First-principles data

AgAl5(0 0 1) (P2/m), 20.8 Å thick film | LDA | calculated band gap 0.0 eV